{"compound": "monoclinic ZrO2", "system": "missing oxygen atom complexed with a gallium-for-zirconium substitution, charge 0, spin 1/2, on the O site with 3 Zr at a mean 2.09 Å, about C1 symmetry, nucleus: Zr with 6 O at 2.04 to 2.28 Å, 3.48 Å from the atom with the most spin", "method": "HSE", "remark": "hardly checked against measurements for such a metal; this charge is never the stable one; much of the isotropic part may be the PAW potential's error; the isotropic part is numerically unsure by about 3 MHz; the orbital term is left out, and may be large; the isotropic part lacks core polarization", "isotropic hyperfine parameter a for zirconium-91 [MHz]": -43.8}